{"formula": "GaTi₃B", "sg": "Pm-3m", "xc": "mBEEF", "ΔHf [eV per atom]": -0.45}
{"formula": "ScZnAu4", "sg": "Cmmm", "xc": "r²SCAN", "ΔHf [eV per atom]": -0.50}